With RPBE, we obtain for the Σ3 (11 11 -1)/(115)[1-10] asymmetric tilt grain boundary in fcc Ir (remark: not checked against measurements) a work of separation of 4.45 J m⁻².
Calculations on bcc-Mo(110)/O/bcc-Mo(110) with an interfacial O areal density of 7.1 nm⁻² (sequence from the lowest layer up, close-packed atomic rows parallel to each other) with DFT-r2SCAN (remark: this method missed its lab check; an idealized interface; a lower structure may exist) yield a work of separation at the weakest cut of 3.25 J m⁻².
Calculations on the Σ49 (853)[-111] symmetric tilt grain boundary in bcc W with DFT-PBEsol (remark: not checked against measurements) yield a work of separation of 5.31 J m⁻².
Calculations on the Σ51 (551)[1-10] symmetric tilt grain boundary in CsCl-type IrAl with RPBE (remark: not checked against measurements) yield a work of separation of 2.55 J m⁻².